DFT results

With r²SCAN, we obtain for a (011)-oriented surface of Hf₃Mn₂Ga₆ (space group Pmmn, orthorhombic) (remark: on the Mn side of (011), with the saddle 0.35 eV below the gas) a kinetic barrier to dissociative adsorption of NH₃ gas with the r2SCAN meta-GGA of 0.00 eV.